{"formula": "InHf2O4N", "sg": "Cmcm", "case": "wavelength: 248, thickness: 2000, diameter: 50, bias: 3, gap: HSE06, bands: semilocal", "xc": "AMSET (on r²SCAN's bands)", "mobility of electrons in the photodiode [cm²/(V s)]": 104.7, "mobility of holes in the photodiode [cm²/(V s)]": 16.7}
{"formula": "wurtzite CdSe", "sg": "P63mc", "xc": "AMSET (on HSE06's bands)", "mobility of electrons in the photodiode [cm²/(V s)]": 427.0, "mobility of holes in the photodiode [cm²/(V s)]": 21.5}
{"formula": "Zn2GeSiAs4", "sg": "I-4", "case": "wavelength: 630, thickness: 500, diameter: 5, bias: 0, gap: HSE06, bands: semilocal", "xc": "AMSET (on r²SCAN's bands)", "mobility of electrons in the photodiode [cm²/(V s)]": 1492.7, "mobility of holes in the photodiode [cm²/(V s)]": 445.3}
{"formula": "MgCd(CN2)2", "sg": "R-3m", "case": "wavelength: 248, thickness: 2000, diameter: 50, bias: 3, gap: HSE06, bands: semilocal", "xc": "AMSET (on r²SCAN's bands)", "mobility of electrons in the photodiode [cm²/(V s)]": 14.3, "mobility of holes in the photodiode [cm²/(V s)]": 5.5}
{"formula": "ZnBeO2", "sg": "Pna21", "case": "wavelength: 193, thickness: 1200, diameter: 40, bias: 3, gap: HSE06, bands: semilocal", "xc": "AMSET (on r²SCAN's bands)", "mobility of electrons in the photodiode [cm²/(V s)]": 159.6, "mobility of holes in the photodiode [cm²/(V s)]": 11.0}
{"formula": "AlHCl2", "sg": "Immm", "case": "wavelength: 193, thickness: 2000, diameter: 80, bias: 5, gap: HSE06, bands: semilocal", "xc": "AMSET (on r²SCAN's bands)", "mobility of electrons in the photodiode [cm²/(V s)]": 9.0, "mobility of holes in the photodiode [cm²/(V s)]": 9.6}
{"formula": "HgGa2SiAs4", "sg": "I-42m", "case": "wavelength: 940, thickness: 600, diameter: 5, bias: 1.2, gap: HSE06, bands: hse06", "xc": "AMSET (on HSE06's bands)", "mobility of electrons in the photodiode [cm²/(V s)]": 4110.6, "mobility of holes in the photodiode [cm²/(V s)]": 250.8}
{"formula": "BaSrBiInO6", "sg": "P21", "case": "wavelength: 580, thickness: 500, diameter: 5, bias: 0, gap: HSE06, bands: semilocal, shift: -0.62", "xc": "AMSET (on r²SCAN's bands)", "remark": "with an input set by hand", "mobility of electrons in the photodiode [cm²/(V s)]": 46.1, "mobility of holes in the photodiode [cm²/(V s)]": 4.0}
{"formula": "Li2CuSb", "sg": "F-43m", "case": "wavelength: 650, thickness: 1000, diameter: 30, bias: 2, gap: HSE06, bands: semilocal", "xc": "AMSET (on r²SCAN's bands)", "mobility of electrons in the photodiode [cm²/(V s)]": 128.6, "mobility of holes in the photodiode [cm²/(V s)]": 438.7}
{"formula": "rock-salt CaO", "sg": "Fm-3m", "case": "wavelength: 193, thickness: 2000, diameter: 50, bias: 3, gap: HSE06, bands: semilocal", "xc": "AMSET (on r²SCAN's bands)", "mobility of electrons in the photodiode [cm²/(V s)]": 64.2, "mobility of holes in the photodiode [cm²/(V s)]": 16.4}
{"formula": "CaLaAs2", "sg": "P63/mmc", "case": "wavelength: 850, thickness: 1500, diameter: 20, bias: 2, gap: HSE06, bands: hse06", "xc": "AMSET (on HSE06's bands)", "mobility of electrons in the photodiode [cm²/(V s)]": 25.9, "mobility of holes in the photodiode [cm²/(V s)]": 114.1}
{"formula": "CoAuO2", "sg": "R-3m", "case": "wavelength: 530, thickness: 600, diameter: 10, bias: 0.5, gap: HSE06, bands: semilocal", "xc": "AMSET (on r²SCAN+U's bands)", "mobility of electrons in the photodiode [cm²/(V s)]": 305.1, "mobility of holes in the photodiode [cm²/(V s)]": 383.2}
{"formula": "YBi2O3Cl3", "sg": "P4/nmm", "case": "wavelength: 248, thickness: 2000, diameter: 80, bias: 5, gap: HSE06, bands: semilocal", "xc": "AMSET (on r²SCAN's bands)", "mobility of electrons in the photodiode [cm²/(V s)]": 22.8, "mobility of holes in the photodiode [cm²/(V s)]": 6.2}